compound & symmetry & system & method & remark & formation energy from the elements [eV/atom] & experiment \\
\hline
CdHgTe₄Zn₂ & No. 8 & - & HSE06 hybrid DFT & - & -0.51 & - \\
ZrAuZn2 & F-43m & - & r2SCAN+rVV10+SOC & - & -0.39 & - \\
Ac₂MgO₄ & No. 139 & - & MACE-MPA-0 (machine-learned potential) & - & -3.26 & - \\
Cu₂SiTe₄Zn & No. 1 & - & DFT-LDA & doubtful: it includes the strain energy of another functional's geometry & 0.01 & - \\
Cd₂SSeTe₂Zn₂ & No. 38 & - & DFT (PBEsol) & - & -0.48 & - \\
AgPd₂Sc₂ & No. 127 & - & DFT (PBEsol) & - & -0.69 & - \\
Pd2SnSe3 & P-3m1 & - & PET-OMat-S (machine-learned potential) & - & -0.38 & - \\
CGe₃Si₆ & No. 160 & - & r2SCAN meta-GGA & - & 0.22 & - \\
O₄Sn₂Ti & No. 135 & - & SCAN & doubtful: it includes the strain energy of another functional's geometry & -2.25 & - \\
Br₃Cd₂ClO₄Pb₄ & No. 1 & - & r2SCAN+rVV10 & - & -1.38 & - \\
F₆InRh & No. 12 & - & PET-MAD-S 1.6+D3(BJ) (machine-learned potential) & - & -2.25 & - \\
Nb₂Ru₃Ti & No. 164 & - & rev-vdW-DF2 & doubtful: it includes the strain energy of another functional's geometry & -0.36 & - \\
In₂NTi₆ & No. 225 & - & r2SCAN+SOC & doubtful: it includes the strain energy of another functional's geometry & -0.62 & - \\
YNiGa2 & Cmcm & - & DFT-LDA & doubtful: it includes the strain energy of another functional's geometry & -0.71 & - \\
MnSbTe & No. 156 & sheet, 1 monolayer & DFT-LDA & doubtful: it includes the strain energy of another functional's geometry & 0.25 & - \\
FMg₂N & No. 227 & - & r2SCAN meta-GGA & - & -1.96 & - \\
In₃MgSr₄ & No. 166 & - & HSE06 hybrid DFT & doubtful: it includes the strain energy of another functional's geometry & -0.37 & - \\
Br₄MgPb & No. 10 & - & r2SCAN+rVV10 & - & -1.54 & - \\
P₂S₃ (diphosphorus trisulfide) & No. 14 & - & rev-vdW-DF2 & - & -0.25 & P2S3 (phase not stated): formation enthalpy = -19.2 kcal/mol (relative to white phosphorus) \\
Sn₂Te₆Ti & No. 162 & - & DFT-LDA & doubtful: it includes the strain energy of another functional's geometry & -0.26 & - \\
SrNi2Si & Pmmn & - & r2SCAN+rVV10 & - & -0.50 & - \\
K₂IrBr₆ (potassium hexabromoiridate(IV)) & No. 12 & - & r2SCAN meta-GGA & - & -1.22 & - \\
Rh3S8 & R-3 & - & DFT-LDA & doubtful: it includes the strain energy of another functional's geometry & -0.79 & - \\
GaIrRhZn & No. 216 & - & r2SCAN+SOC & - & -0.53 & - \\